PET-OMat-S (machine-learned potential) run on Ni5Zn2As [I4/mmm], (100) surface, 9.0 Å film finished: surface energy = 1.60 J/m2
r2SCAN run on MgHfO3 [R-3, #148], neutral Hf-site vacancy, 40-atom cell finished: net spin moment of the cell = 4 μB, largest spin moment on one atom = 0.721 μB
PBEsol run on CaRu6P4 [P-6m2, #187], neutral N interstitial defect, 33-atom cell finished: density of states within about 0.4 eV of the Fermi level = 0.563 states/eV per atom
r2SCAN run on C15 TaCr2, Ta-site Cu, 1 in 8 finished: substitution energy = 1.70 eV
r2SCAN run on CsClF2 [Pnnm, #58] (remark: doubtful: it relaxed to a cell whose proportions differ from the given one's by over 8%) finished: volume = 26.4 Å³/atom
SevenNet-l3i5 (machine-learned potential) run on HgZn4S3Te2 [R3m] finished: elastic constant C44 = 17.09 GPa, Poisson's ratio (Hill average) = 0.342, longitudinal speed of sound in a polycrystal = 3.781 km/s, transverse speed of sound in a polycrystal = 1.854 km/s, elastic Debye temperature = 210.9 K
rev-vdW-DF2 run on LaRhSb2, (100)-cut slab, about 13 Å thick (on the ordered crystal's own axes) finished: work function = 3.82 eV
r2SCAN run on Pt5NiGeSi2 [Amm2] finished: density of states within about 0.2 eV of the Fermi level = 0.220 states/eV per atom
r2SCAN run on KPF6 (11-20) surface [R-3, #148], 11.0 Å film finished: surface energy = 0.13 J/m2
PBEsol+D3(BJ) run on AgSn2TeSe3 [R-3m, #166] finished: density of states within about 0.4 eV of the Fermi level = 0.401 states/eV per atom
HSEsol+SOC run on Zr2AuAg [P4/mmm, #123] finished: computed band gap = 0.00 eV
PET-OMat-S (machine-learned potential) run on Mn4ZrTiSe8 [P-1, #2] finished: shear modulus (Hill average) = 28.95 GPa, Young's modulus (Hill average) = 69.96 GPa, highest zone-centre vibration of the computed cell = 226.0 cm⁻¹, energy of mixing from Mn2TiSe4 and Mn2ZrSe4 in the C2/m structure = 5.289 meV/atom, Poisson's ratio (Hill average) = 0.208, longitudinal speed of sound in a polycrystal = 3.760 km/s
PBEsol run on NbCo4Cu [F-43m], Ir substituting for Co, 1 in 16 finished: substitution energy = 0.00 eV
r²SCAN+rVV10 run on Rh3Ga5 [P-1], Hg substituting for Ga (site 2 of 5), 1 in 20 finished: density of states within about 0.4 eV of the Fermi level = 0.258 states/eV per atom
r²SCAN+SOC run on SrMg2Pd [Cmcm], La substituting for Sr, 1 in 8 (remark: doubtful: it includes the strain energy of another functional's geometry) finished: substitution energy = -0.25 eV
r2SCAN run on Nb6Mo5Ru (001) surface [Immm, #71], 20.3 Å film finished: mean distance to the nearest neighbour = 2.742 Å, distance between the film's outermost nuclei = 18.02 Å, shortest distance between two atoms = 2.692 Å